tetragonal RhAuIn4 (space group P4/mmm), (101)-oriented surface, 7.4 Å film by BLYP (remark: doubtful: it includes the strain energy of another functional's geometry) => surface energy γ 0.35 J/m²
tetragonal Cd4ZrSc3Bi4 (space group I-42m) by BEEF-vdW => E_form -0.29 eV per atom